{"formula": "P substituting for Si at the Σ5 (310)[001] symmetric tilt grain boundary in fluorite NiSi2", "case": "substituting for Si 1.2 Å from the boundary plane, one solute atom per 0.92 nm²", "xc": "r²SCAN", "remark": "not checked against measurements", "solute binding energy relative to a substitutional site in bulk NiSi2, negative if bound [eV]": -0.43}
{"formula": "S substituting for Si at the coincidence interface of Si-terminated NiSi2(111) with Ti-terminated TiN(111)", "case": "solute coverage 1 atom per 0.88 nm², 7:12 coincidence cell, 10.9° rotation, TiN strained -2.8% and -2.8%", "xc": "r²SCAN", "remark": "not checked against measurements; an idealized interface, with no sites tried inside the TiN", "E_seg at the most stable segregation site, relative to a substitutional site in bulk NiSi2 (negative if bound) [eV]": -1.49}